Calculated properties

Formula & Symmetry & Case & Functional & Remark & Result \\
\hline
XeF$_{2}$ adsorbed on silicon (100)-(2×1) with one NH$_{2}$ and one H on every dimer, the NH$_{2}$ groups lined up on the same side of the row & - & intact molecule, surface coverage 0.85 nm^-2 & r2SCAN+rVV10 & not checked against measurements; at best metastable, as a reacted form is lower in r2SCAN+rVV10 & adsorption energy (negative if bound) -0.34 eV \\
β-Si3N4(0001) with 6.0 NH2 and 6.0 NH per nm² & - & Sb atom (in C4H10O2Sb; bonded to 2 O, and to N of the surface) of the adsorbed product of the step N-H* + Sb(OEt)3 → N-Sb(OEt)2* + EtOH, coverage 0.67 per nm² & HSE06 ΔSCF on r2SCAN+rVV10 geometries & not checked against measurements; the product may have lower forms; less sure, as electrons probably drifted into a level that the hole pulls down & core-level Sb 3d5/2 binding-energy shift (relative to Sb bonded to 3 O in gaseous Sb(OEt)3) -1.86 eV \\
Hf on Si's site near the interface of Hf0.5Zr0.5O2/SiO2 on Si(001) & - & 0.8 Å into the amorphous SiO2 from interface 2, the first interface of SiO2 with Hf0.5Zr0.5O2, at a site bonded to 4 O & HSE & one site in one model & total spin magnetic moment (q = 0) 0.00 μ_B; Hf–O bond length, the shortest bond of the Hf atom, in charge state 0 1.954 Å; IAO partial charge on Hf (charge state 0) 1.61 e \\
free-standing (101) slab of polar orthorhombic (Pca21) ZrO$_{2}$ with 8 cation layers & - & polarization along c, HCl adsorbed on both sides, 3 per side per 37 Å² surface cell & PBEsol on r2SCAN+rVV10 geometries & not checked against measurements; includes the effect of the field from its faces' net charge; the bare film is only metastable; it may have no barrier to the lower form; only metastable & [E(slab + n HCl) − E(bare slab) − n E(HCl)]/n -1.391 eV \\
bare monoclinic HfO2(-111) & - & surface Hf atom (bonded to 6 O, and to O of the adsorbate; 0.9 Å below the adsorbate-free surface's top heavy atom; one of 2 alike) beside intact adsorbed CoCp(CO)2, coverage 0.76 per nm² & PBEsol ΔSCF on r2SCAN+rVV10 geometries & its lab check passed, but had no case like this; less sure, as electrons probably drifted into a level that the hole pulls down; less sure for a transition metal in a compound & Hf 4f7/2 BE shift from the substrate signal 0.03 eV \\
α-aluminum oxide & R$\bar{3}$c & calcium at the aluminum position next to yttrium at the aluminum position ($\mathrm{Ca_{Al}}$–$\mathrm{Y_{Al}}$), charge 0, spin 1/2, about C1 symmetry, nucleus: O with 3 Al at 1.87 to 1.98 Å and 1 Ca at 2.47 Å, with the most spin & DD-PBE0 on HSE06 geometries & - & isotropic ¹⁷O HFCC -55.7 MHz; ¹⁷O anisotropic hfi parameter (A∥ − a)/2 -106 MHz; ¹⁷O quadrupole coupling constant -11.0 MHz; site spin magnetisation (Voronoi-cell integration) 0.664 electrons \\
polar o-ZrO$_{2}$ co-doped on the cation sublattice with Zn (6.25%) and Mo (6.25%) & - & fully relaxed at zero stress, one Zr$_{28}$Zn$_{2}$Mo$_{2}$O$_{64}$ special quasirandom structure, uniform switching path that exchanges the polar and spacer layers & DFT-LDA & the same calculation in r2SCAN+rVV10 missed its lab check; real films switch at far lower fields & ideal coercive field from the steepest point of the switching energy profile, forward 7.1 MV/cm; E$_{c}$,int from the path's maximum slope, backward direction 9.7 MV/cm \\
Langmuir–Hinshelwood step N$_{2}$H$_{4}$* + F* → NH$_{2}$NH* + HF* on the (111) surface of Ir precovered with 7.8 F per nm² & - & A = 1.03 nm² & rev-vdW-DF2 & this method missed its lab check on clean surfaces' barriers; a lower minimum lies just before the saddle & activation energy E$_{a}$ (reference: reactants adsorbed separately) 0.65 eV \\
an O vacancy near the interface of monoclinic ZrO2(001) on amorphous SiO2 & - & 3.5 Å into the amorphous SiO2 from interface 2, at a site bonded to 2 Si & HSE & one site in one model; this method missed its lab check & isotropic part of the 29Si hyperfine tensor at the atom with the largest spin, charge state +1 -413.9 MHz \\
SiH$_{3}$SiH$_{2}$ on Ru/Si-terminated RuSi(110) (CsCl type) with 14.4 F/nm² precoverage & - & A = 0.97 nm² & rev-vdW-DF2 & the surface itself rearranges; the layer rearranges into a lower form than its reference; an adsorbed state may be short-lived; the search may have missed a lower arrangement of the layer; may include a further rebuilding of the surface; the layer is metastable & adsorbate net charge from Bader charge analysis 0.43 e; ΔΦ (after minus before adsorption) -0.78 eV; highest unscaled harmonic adsorbate frequency ω$_{max}$ 2219 cm-1 \\
HZO & Pc & nitrogen at the oxygen position ($\mathrm{N_{O}}$), O site, CN = 2 Hf + 2 Zr, ⟨d⟩ = 2.19 Å, M = 1 μB (q = +4) and 0 μB (q = +3) & r²SCAN & it has rearranged away from the named sites; one charge is never the lowest (negative U); the host also self-traps holes; such barriers missed their lab check, and real ones can be far lower & classical h⁺ capture barrier (CCD curve crossing, q$_{initial}$ = +3) 0.15 eV \\
a-In-Zn-O (cation ratio In:Zn = 5:1) & - & O atom (bonded to 2 In and 2 Zn; 3.88 Å from the defect) at interstitial H (charge -1; as a hydroxyl; nearest metals Zn at 2.5 Å, In at 2.6 Å, In at 2.6 Å, In at 2.7 Å and In at 3.1 Å) & HSE06 on r2SCAN geometries & such values missed their lab check; a learned potential made the glass; it may ionize in a larger cell; metals trap two of the electrons, and in HSE06 such forms are almost never as stable as charge +1; includes a lasting rearrangement of the glass & electric quadrupole coupling constant C_Q of the O-17 nucleus 3.86 MHz \\
reduced-density amorphous InGaZnO$_{4}$ (ρ = 4.75 g cm⁻³) & - & O vacancy holding one H (charge 0; as H on metal; the missing O was bonded to 1 Ga and 2 Zn; nearest metals Ga at 1.7 Å, Zn at 2.8 Å, Zn at 2.8 Å, In at 3.0 Å and In at 3.6 Å) & r²SCAN & not checked against measurements; a learned potential made the glass; this form is never the stable one in HSE06 & standard deviation of the complete electron paramagnetic resonance line shape from hyperfine coupling to indium, gallium and hydrogen nuclei 705.5 mT; rms EPR linewidth ΔB$_{rms}$ (whole pattern, In, Ga and H hyperfine structure, top-contributing nucleus left out) 4.6 mT; spin participation ratio (as a fraction of a cell of about 170 atoms) 0.018 \\
extra O atom at an interstitial site near the amorphous HfO$_{2}$/amorphous In$_{2}$O$_{3}$ interface & - & interface 2, depth 5.0 Å into a-In$_{2}$O$_{3}$, CN(In) = 2 and CN(O) = 1 for charge +2, CN(In) = 3 for charge -2 & HSE & one site in one model & total spin magnetic moment (q = -1) 1 μ_B; O–In bond length, the shortest bond of the O atom, in charge state -1 2.120 Å; IAO partial charge on O (charge state -1) -0.83 e; max. Hirshfeld spin per atom (O, q = -1) 0.69 μ_B \\
low-cristobalite SiO$_{2}$(101) (single-silanol coverage: 4.9 nm⁻²) & - & band of the O-H stretch of weakly hydrogen-bonded OH bonded to Si (the higher in wavenumber of 2 such; one mode per cell) at the reacting site after the step Mg-O-H* + HfCl4 → Mg-O-HfCl3* + HCl (earlier: MgCp2 binds at O-H and loses Cp as CpH, then H2O replaces the grafted group's Cp with OH, releasing CpH), simulation cell of 1.6 nm² & GGA-PBEsol & the product may have lower forms & average bond length for the stretching mode 0.975 Å \\
AlN(10$\bar{1}$0) with one NH$_{2}$ on each top Al and one H on each top N, with adsorbed WF$_{6}$ & - & intact molecule, surface coverage 1.08 nm^-2 & r2SCAN+rVV10 & at best metastable, as a reacted form is lower in r2SCAN+rVV10; a bond of the surface opens & Q$_{Bader}$(adsorbate), net -0.64 e; shift in the local vacuum level above the surface upon adsorption 2.00 eV \\
clean bixbyite In$_{2}$O$_{3}$(111) surface & - & surface O atom (bonded to 3 In, and to C of the adsorbate; 0.2 Å above the adsorbate-free surface's top heavy atom) beside intact adsorbed hexafluoroacetylacetone (enol), 0.56 nm⁻² coverage & r2SCAN+rVV10 & - & length of the shortest oxygen–indium bond 2.30 Å; longest O-In bond distance 2.45 Å; oxygen–carbon bond distance to the adsorbate 1.41 Å \\
gas-phase dissociation W(CO)5(SMe2)⁺ → W(CO)5 + Me2S⁺ & - & - & ωB97M-V//ωB97X-D3(BJ) & not checked against measurements; far from the other functionals & 0 K dissociation energy 2.98 eV \\
Ta2AlC & P63/mmc & Zn migration by the vacancy mechanism, on Al's site, paired with a vacancy of Al & r²SCAN & not checked against measurements; activation energies built on it missed their lab check & migration barrier within the (001) plane 0.66 eV; highest transition-state energy among the impurity hops, referenced to the ground-state impurity–vacancy complex 0.53 eV \\
RuTi & Pm$\bar{3}$m & oxygen interstitial ($\mathrm{O_{i}}$), energetically preferred site, O with 2 Ru and 4 Ti neighbors, referenced to O$_{2}$ gas & r2SCAN+rVV10 on rescaled r2SCAN geometries & not checked against measurements & solution energy E$_{sol}$ excluding zero-point energy -1.64 eV; energy of solution corrected for zero-point vibrations using r2SCAN frequencies -1.61 eV \\
Al$_{0.67}$Sc$_{0.33}$N in the wurtzite structure with 2.08% C and 2.08% O anion substitution & - & stress-free, single Al$_{32}$Sc$_{16}$CN$_{46}$O special quasirandom structure, collective polarization reversal through the hexagonal-BN-like intermediate & r2SCAN+rVV10 & not checked against measurements & polarization switching barrier 82.9 meV per formula unit; energy of the switched state relative to the initial state, with the dopant sites unchanged 9.8 meV per formula unit; c-axis spontaneous polarization, half the polarization change on switching 107.1 μC/cm² \\
transition state for the gas-phase ligand-exchange reaction MoCl$_{4}$ + GeH$_{4}$ → MoHCl$_{3}$ + GeH$_{3}$Cl & - & along the triplet reaction coordinate & ωB97X-D3(BJ) & - & magnitude of the imaginary wavenumber 227 cm-1; internuclear distance R(Mo–Ge) of the additional bond between the two reactant fragments 2.91 Å; Mayer bond order for the additional inter-reactant Mo-Ge bond 0.32; Hirshfeld charge of the first reactant fragment -0.14 e; total spin population on the atoms of the first reactant 1.96 \\
TiSi2 & Fddd & randomly placed Ag atoms on Ti sites, 2.9 per 100 lattice sites, or 9% of the Ti sites & GGA-PBEsol & - & shortest Ag–Ag distance 3.19 Å; minimum interatomic distance r$_{min}$ for Ag-Ti pairs 3.07 Å; minimum interatomic distance r$_{min}$ for Ag-Si pairs 2.55 Å; shortest Ti–Ti distance 3.12 Å; minimum interatomic distance r$_{min}$ for Ti-Si pairs 2.47 Å; shortest Si–Si distance 2.42 Å \\
gaseous HfCl3(OAc) & - & name: (acetato)trichlorohafnium & G0W0@ωB97X-D3(BJ)//ωB97X-D3(BJ) & not checked against measurements & binding energy of occupied level 13, counted from the highest, with levels of like energy grouped 17.3 eV; binding energy of occupied level 14, counted from the highest, with levels of like energy grouped 17.5 eV; binding energy of occupied level 15, counted from the highest, with levels of like energy grouped 17.8 eV; binding energy of occupied level 16, counted from the highest, with levels of like energy grouped 19.6 eV; binding energy of occupied level 17, counted from the highest, with levels of like energy grouped 24.4 eV; binding energy of occupied level 18, counted from the highest, with levels of like energy grouped 24.6 eV \\
clean NiAl(110) & - & ordered monolayer of the phosphonic acid C10H6F17O3P (R-PO(OH)2 → RPO3* + H2, R = 1H,1H,2H,2H-perfluorodecyl), grafting density 2.47 molecules/nm², 2 per simulation cell & optB88-vdW on rev-vdW-DF2 geometries & not checked against measurements & ΔE$_{rxn}$ per molecule (vs uncoated surface + gas, negative if favourable) -3.40 eV \\
a-Al$_{2}$O$_{3}$/bixbyite In$_{2}$O$_{3}$(001) & - & Al atom (bonded to 4 O at 1.71 to 1.81 Å; 2.5 Å from the defect's centre; 0.7 Å into the amorphous Al2O3 from the interface) at an O vacancy (charge +2; 1.9 Å into the amorphous Al2O3 from the interface) in a stack & HSE06 ΔSCF & atoms' shifts narrowly missed their lab check; one small model of the interface; includes a wider rearrangement of the stack; the frozen core made Al's shifts 12% off in test molecules & Al 2p BE shift (reference: mean peak position inside the amorphous Al$_{2}$O$_{3}$, defect absent) -0.44 eV \\
beta-gallium(III) oxide & C2/m & nitrogen interstitial ($\mathrm{N_{i}}$), uncharged, spin moment 1 μ$_{B}$ per defect, 1e20 defects per cm³ & HSE06 (partly with r2SCAN force constants) + T-matrix and Boltzmann transport & the same calculation in r2SCAN missed its lab check; leaves out scattering by the defect's spin or reorientation & average defect scattering rate of 1.5 THz phonons from the force-constant difference alone 1.3 ns⁻¹; average defect scattering rate of 2 THz phonons from the force-constant difference alone 5.3 ns⁻¹; average defect scattering rate of 3 THz phonons from the force-constant difference alone 39 ns⁻¹; average defect scattering rate of 4 THz phonons from the force-constant difference alone 66 ns⁻¹; average defect scattering rate of 6 THz phonons from the force-constant difference alone 68 ns⁻¹ \\
CH$_{3}$OH on Cl-precovered Rh(211) (5.6 Cl/nm²) & - & A = 1.07 nm² & optB88-vdW//rev-vdW-DF2 & the same calculation in rev-vdW-DF2 missed its lab check on clean surfaces & adsorption energy E$_{ads}$ (negative = bound) -0.84 eV; adsorption energy relative to that on the clean surface (positive = destabilized) 0.02 eV \\
reaction AlH2(N(CH3)2)* → AlH2* + N(CH3)2* on Al-terminated D023-ZrAl3(110) & - & - & optB88-vdW//rev-vdW-DF2 & this method puts whole depositions too far uphill & reaction energy with each species adsorbed separately 0.09 eV \\
H-covered diamond(001)-2×1 & - & neutral Sn atom on C's site, 1.01 nm² cell & r2SCAN+rVV10 & includes a rearrangement of the surface & QTAIM charge of the Sn atom in the top atomic layer 1.41 e; Bader charge of Sn in the second atomic layer 1.47 e; Bader charge of the Sn atom (in the third atomic layer (between the dimer rows)) 1.72 e; Bader charge of the Sn atom (in the third atomic layer (under a dimer row)) 1.83 e; Bader charge of the Sn atom (in the fourth atomic layer (between the dimer rows)) 1.77 e; Bader charge of the Sn atom (in the fourth atomic layer (under a dimer row)) 1.76 e \\
N diffusion along the coincidence interface of Ir(111) with Si-terminated 3C-SiC(111) & - & 4:3 supercell match, relative rotation 30°, with the strain (1.9% and 1.9%) applied to SiC & r²SCAN & this method missed its lab check; an idealized interface & energy of the segregated solute minus that at its most stable site in bulk Ir -1.78 eV \\
Si substituting for Al near the a-Al$_{2}$O$_{3}$/a-SiO$_{2}$ interface & - & 0.1 Å from interface 2 in a-Al$_{2}$O$_{3}$, coordinated by 4 O & HISS & one site in one model; a metastable level in HSE06; the glass itself may hold the carrier; the same calculation in HSE06 missed its lab check & defect level (+1/0) above E$_{V}$ of a-Al$_{2}$O$_{3}$ 6.43 eV \\